Calculated properties

Task: estimate the r2SCAN result for an O atom (bonded to 4 In; 3.35 Å from the defect) at an O vacancy holding one H (charge -1; as H on metal; the missing O was bonded to 2 In and 1 Zn; nearest metals In at 2.0 Å, In at 2.1 Å, Zn at 2.7 Å, Zn at 3.5 Å and In at 3.6 Å) in low-density a-InGaZnO4 (ρ = 5.53 g/cm³) (remark: such values missed their lab check; a learned potential made the glass; it may ionize in a larger cell; metals trap two of the electrons, and in HSE06 such forms are almost never as stable as charge +1).
Answer: NQCC C_Q for ¹⁷O 2.60 MHz and EFG asymmetry parameter η 0.52

Task: estimate the LAK on r2SCAN geometries result for an O atom (bonded to 1 In, 1 Ga and 1 Zn; to 1 In, 1 Ga and 2 Zn without the defect; 1.51 Å from the defect) at interstitial H (charge +1; as a hydroxyl; nearest metals Zn at 2.3 Å, In at 2.4 Å, Ga at 2.5 Å, Zn at 2.7 Å and In at 3.0 Å) in amorphous indium gallium zinc oxide with an atomic ratio of In:Ga:Zn = 4:2:3 (remark: such values missed their lab check; a learned potential made the glass; includes a lasting rearrangement of the glass; the sign means little, as η is near 1).
Answer: NQCC C_Q for ¹⁷O 2.71 MHz